Calculated properties

Crystal & Symmetry & Theory & Remark & Result \\
\hline
I4/mcm KInTe2(100) on F-43m InP(111)B & - & r2SCAN+rVV10 with HSE06 band edges & - & valence-band edge of the film above that of the substrate 0.213 eV; conduction-band edge of the film above that of the substrate 0.441 eV \\
manganese tantalum nitride (MnTaN) & P4/nmm & r2SCAN & - & volume 11.6 Å^3/atom \\
F-43m CuI(100) on Pbam PbZrO3(001) & - & r2SCAN+rVV10 & - & work of separation W_sep 0.729 J m-2; shortest nearest-neighbour distance across the interface 1.90 Å; interface dipole (ID) 1.00 eV \\
Fd-3m LiGa(110)/Fm-3m MgO(100) interface & - & r2SCAN+rVV10 with HSE06 band edges & this method failed a lab check: a barrier's change between two metals on one substrate & n-SBH 3.34 eV; p-SBH 3.35 eV \\
Fm-3m LiCl(100) on P-1 Ca₂V₂O₇(101) & - & r2SCAN+rVV10 & - & work of separation W_sep 0.425 J m-2; shortest nearest-neighbour distance across the interface 1.89 Å; interface dipole (ID) 0.00692 eV \\
Rh(001) coating on Y₂SiO₅(001) & - & r2SCAN+rVV10 & this method failed a lab check: a work of adhesion's change between two substrates & work of separation W_sep 1.34 J m-2; work of adhesion (limited to the metal's work of cohesion) 1.34 J m-2; θ_c 124 deg \\
I4₁/amd HfSiO₄(101) on F-43m SiGe(110) & - & r2SCAN+rVV10 & - & work of separation W_sep 0.766 J m-2; shortest nearest-neighbour distance across the interface 1.77 Å; interface dipole (ID) -0.689 eV \\
manganese titanium nitride (MnTi₃N₄) & Pm-3m & r2SCAN, for its lowest face & - & E_surf 1.26 J m-2; work function 3.05 eV \\